First-principles data

Compound; Space group; System; Theory; Result
WSeS (tungsten sulfoselenide); No. 160; 2/2 SL; GFN1-xTB (tight binding); volume 18 Å³/atom
MgSeO; R3m; -; PBE; D(E) averaged from about 0.4 eV below to about 0.4 eV above E_F 0.721 states/eV per atom